First-principles data

We ran one-shot HSE06 on r2SCAN+rVV10 orbitals and geometries on a free-standing (100) film of 6 cation layers cut from antipolar orthorhombic (Pbca) ZrO2 (indexed on a 10.1 × 5.3 × 5.1 Å cell, at -3% biaxial strain, bare) (remark: not checked against measurements; it may have no barrier to the lower form; only metastable; the k-mesh can miss a band edge) and found that its electron affinity (E_vac − bulk EC), higher-E_vac face is 3.19 eV and its electron affinity (EA) based on the bulk conduction band edge, on the side where the vacuum level is lower is 3.16 eV. When an unsupported (101) thin film of I41/amd anatase TiO2 with a thickness of 4 metal-atom layers (2×1 cell with per-face substitution 1 × (3 O ⟶ 2 N), 39 Å² cell area) is calculated with one-shot HSE06 on r2SCAN+rVV10 orbitals and geometries (remark: not checked against measurements; one-shot gaps come out too wide in this compound; the k-mesh can miss a band edge), the electron affinity averaged over both surfaces is 3.16 eV and the theoretical bandgap (counting any surface states) is 3.7 eV. When an unsupported 8-cation-layer HfO2 (-101) slab cleaved from the monoclinic P21/c phase (3 HCl adsorbed on each surface per 35 Å² cell) is calculated with one-shot HSE06 on r2SCAN+rVV10 orbitals and geometries (remark: not checked against measurements; some molecules are loosely bound and turn easily; sensitive to the arrangement of H; the k-mesh can miss a band edge), the mean electron affinity χ of the two faces, referenced to the bulk conduction band minimum is 3.77 eV. We ran HSE06 on r2SCAN+rVV10 geometries on a freestanding (110)-oriented film of SnO2 in the α-PbO2 structure (Pbcn, 2 cation layers thick) (indexing cell: 4.7 × 5.7 × 5.2 Å, adsorbates: none) (remark: not checked against measurements; the k-mesh can miss a band edge) and found that its mean electron affinity χ of the two faces, referenced to the bulk conduction band minimum is 5.73 eV. When an unsupported 8-cation-layer (011) slab cleaved from ferroelectric o-Hf0.5Zr0.5O2 (Pca21) (polarization along the c axis, alternating Hf/Zr layers, per 37 Å² surface cell: 3 adsorbed H2O per side, 1 H⁺ moved from the positive to the negative side) is calculated with r2SCAN+rVV10 (remark: not checked against measurements; some molecules are loosely bound and turn easily; sensitive to the arrangement of H; the k-mesh can miss a band edge), the electron affinity from the bulk CBM at the positive polar surface is 1.47 eV and the electron affinity E_vac − EC (bulk EC, surface with negative bound polarization charge) is 2.12 eV. We ran one-shot HSE06 on r2SCAN+rVV10 orbitals and geometries on a substrate-free TiO2 film (tetragonal rutile, P42/mnm) with (110) orientation and 6 layers of cations (unpassivated slab, 2×1 in-plane supercell, 1 Si in place of Ti per 38 Å², dopants in the outermost cation plane) (remark: not checked against measurements; one-shot gaps come out too wide in this compound; the k-mesh can miss a band edge) and found that its electron affinity (EA) at the face closest to the dopants is 4.45 eV, its χ (surface far from the dopants) is 4.35 eV and its theoretical bandgap (counting any surface states) is 3.9 eV.